Computed values

HSE06 on r²SCAN geometries gives a Ga atom (bonded to 4 O; 3.00 Å from the defect) at interstitial H (charge +1; as a hydroxyl; nearest metals Ga at 2.4 Å, Ga at 2.4 Å, In at 2.8 Å, In at 2.9 Å and Ga at 3.0 Å) in amorphous In-Ga mixed oxide with a molar In-to-Ga ratio of 1:1 (remark: such values missed their lab check; a learned potential made the glass; includes a lasting rearrangement of the glass) a C_Q(⁷¹Ga) of 18.8 MHz.

r2SCAN predicts that a Ga atom (bonded to 5 O; 2.90 Å from the defect) at an O vacancy holding two H (charge +2; as one H on metal and a hydroxyl; the missing O was bonded to 3 Ga; nearest metals Ga at 1.6 Å, Ga at 2.6 Å, Ga at 3.0 Å, Ga at 3.3 Å and Ga at 3.3 Å) in amorphous Ga-Zn mixed oxide with a molar Ga-to-Zn ratio of 5:1 (remark: such values missed their lab check; a learned potential made the glass) has a C_Q(⁷¹Ga) of -17.2 MHz and an electric field gradient asymmetry parameter of 0.84.

LAK on r²SCAN geometries gives a Ga atom (bonded to 5 O at 1.86 to 2.00 Å) in a-InGaZnO (In:Ga:Zn = 1:4:1) (pristine structure from quench run 3) (remark: such values missed their lab check; a learned potential made the glass) a C_Q(⁷¹Ga) of 10.8 MHz.

LAK on r²SCAN geometries predicts that a Ga atom (bonded to 4 O at 1.80 to 1.94 Å) in a-InGaZnO (In:Ga:Zn = 2:3:1) (pristine structure from quench run 5) (remark: such values missed their lab check; a learned potential made the glass) has a C_Q(⁷¹Ga) of 26.2 MHz.

HSE06 on r²SCAN geometries predicts that a Ga atom (neighbours O at 1.83, 1.96, 2.05 and 2.07 Å; H at 1.68 Å; nearest metal Ga at 2.94 Å; 1.68 Å from the defect) at an O vacancy holding two H (charge 0; as two H on metals; the missing O was bonded to 1 In and 2 Ga; nearest metals Ga at 2.0 Å, Ga at 2.2 Å, In at 2.3 Å, Ga at 2.8 Å and Ga at 3.5 Å) in amorphous In-Ga mixed oxide with a molar In-to-Ga ratio of 1:2 (remark: such values missed their lab check; a learned potential made the glass) has a C_Q(⁷¹Ga) of 25.9 MHz and an electric field gradient asymmetry parameter of 0.61.

LAK on r²SCAN geometries gives a Ga atom (neighbours O at 1.89, 1.91, 1.94 and 2.01 Å; H at 1.64 Å; nearest metal Zn at 2.91 Å; 1.64 Å from the defect) at an O vacancy holding one H (charge -1; as H on metal; the missing O was bonded to 3 Ga; nearest metals Ga at 1.5 Å, Ga at 2.0 Å, Zn at 2.7 Å, Ga at 2.8 Å and Zn at 3.4 Å) in amorphous Ga-Zn mixed oxide with a molar Ga-to-Zn ratio of 2:1 (remark: such values missed their lab check; a learned potential made the glass; metals trap two of the electrons) a C_Q(⁷¹Ga) of -14.1 MHz and an electric field gradient asymmetry parameter of 0.54.

HSE06 on r²SCAN geometries gives a Ga atom (neighbours O at 1.79, 1.79, 1.87 and 1.94 Å; nearest metal Ga at 2.69 Å; 2.29 Å from the defect) at interstitial H (charge +1; as a hydroxyl; nearest metals Ga at 2.3 Å, Ga at 2.5 Å, In at 2.5 Å, Ga at 2.6 Å and Ga at 3.0 Å) in amorphous In-Ga mixed oxide with a molar In-to-Ga ratio of 1:5 (remark: such values missed their lab check; a learned potential made the glass) a C_Q(⁷¹Ga) of 31.9 MHz and an electric field gradient asymmetry parameter of 0.56.